{"formula": "B1 magnesium sulfide", "case": "+2.25% biaxial (111) strain at constant perpendicular cell length", "xc": "RPBE", "m_e* [m0]": 0.35}
{"formula": "MgZn5O6", "sg": "P3m1", "case": "+3% uniaxial strain along [1-100], other dimensions held", "xc": "DFT (PBEsol)", "m_e* [m0]": 0.17}
{"formula": "NiZnC2O6", "sg": "R-3", "xc": "DFT (PBE)", "remark": "doubtful", "m_e* [m0]": 5.44}
{"formula": "AlBiSc2O6", "sg": "R3", "xc": "DFT (r2SCAN)", "m_e* [m0]": 0.93}
{"formula": "SnSSe", "sg": "P3m1", "case": "ε_biax = -1.6% in the (0001) plane", "xc": "PBE+D3(BJ)", "remark": "doubtful: the gap is so narrow that the bands may be inverted", "m_e* [m0]": 0.30}
{"formula": "Cd2MgSe3", "sg": "P2_1", "case": "-0.5% uniaxial deformation along [010]", "xc": "DFT (r2SCAN)", "m_e* [m0]": 0.15}
{"formula": "ScGe2SbS5", "case": "sheet, strained +1.5% along both in-plane axes", "xc": "DFT (PBE)", "m_e* [m0]": 1.30}
{"formula": "HfSiC2", "sg": "P63mc", "xc": "WC", "m_e* [m0]": 0.50}
{"formula": "ordered WSe1.75Te0.25", "sg": "Cm", "case": "+1.6% uniaxial deformation along [010]", "xc": "GFN1-xTB (tight binding)", "remark": "doubtful", "m_e* [m0]": 0.63}
{"formula": "ScBN2", "sg": "P3m1", "case": "in the unit cell of AlBN2", "xc": "DFT (LDA)", "m_e* [m0]": 0.87}
{"formula": "Bi2SSeTe", "sg": "R3m", "xc": "r2SCAN+D4", "remark": "doubtful", "m_e* [m0]": 0.18}
{"formula": "Al2BiScO6", "sg": "R3", "xc": "mBJ", "m_e* [m0]": 0.65}
{"formula": "ordered GeZr0.5Ti0.5O3", "sg": "Fm-3m", "xc": "DFT (PBE)", "m_e* [m0]": 0.28}
{"formula": "Al6P5As", "sg": "P-4m2", "xc": "DFT (PBEsol)", "m_e* [m0]": 0.31}
{"formula": "TiGe2O6", "sg": "C2", "xc": "optB88-vdW", "m_e* [m0]": 1.35}
{"formula": "GaScO3", "sg": "R-3", "case": "in the unit cell of InGaO3", "xc": "DFT (PBE)", "m_e* [m0]": 0.51}